Simulation summary

## NaAgAlBS4 in C2
DFT (PBEsol) results
volume per atom: 18.9 Å3/atom

## Ag<sub>9</sub>Cu(110) in No. 47, 9.3 Å thick
HSE12s results
remark: doubtful
density of states within about 0.2 eV of the Fermi energy: 0.372 states/eV per atom

## lithium arsenide(0001) in No. 194, 3.9 Å thick
PBEsol+D3(BJ) results
ionization potential (IP): 2.46 eV

## SrClBr in No. 6, V<sub>Sr</sub><sup>0</sup> (next to 4 Br and 3 Cl), 24-atom host supercell
hybrid DFT (HSE06) results
remark: doubtful
calculated maximum bandgap in the neighbourhood of the Fermi energy: 2.820 eV

## Fe<sub>2</sub>CoAl in No. 47, Zn<sub>Al</sub>, 1/8 substitution
DFT (PBEsol) results
density of states within about 0.4 eV of the Fermi energy: 0.848 states/eV per atom
spin polarisation of the electronic states near the Fermi level: -14.39 %
total magnetic moment per cell: 37.5 μB
largest local spin magnetic moment μ<sub>spin</sub>: 2.483 μB

## N<sub>5</sub>S<sub>5</sub>Cl in No. 15
r2SCAN+D4 results
calculated maximum bandgap in the neighbourhood of the Fermi energy: 1.489 eV
calculated gap between the highest occupied and lowest unoccupied levels: 1.489 eV

## Cs2OsCl5Br in I4mm
DFT (PBEsol) results
formation energy from the elements: -1.25 eV per atom

## Ag<sub>2</sub>Te<sub>2</sub>Se in No. 2, S<sub>Te</sub>, 1/14 substitution
DFT (PBEsol) results
density of states within about 0.4 eV of the Fermi energy: 0.498 states/eV per atom

## cubic zirconium mononitride(001), 6.8 Å thick
DFT (r2SCAN) results
density of states within about 0.2 eV of the Fermi energy: 0.318 states/eV per atom

## CaSnAs2O8 in C2/m
BLYP results
calculated maximum bandgap in the neighbourhood of the Fermi energy: 2.620 eV
calculated gap between the highest occupied and lowest unoccupied levels: 2.620 eV

## HfPd<sub>2</sub>Cu(100) in No. 139, 9.8 Å thick
DFT (PBEsol) results
electron work function: 4.34 eV

## MnN4H8Cl2 in C2/m, neutral Mn-on-Cl antisite, 30-atom cell
WC results
total magnetic moment per cell: 14 μB
largest local spin magnetic moment μ<sub>spin</sub>: 4.508 μB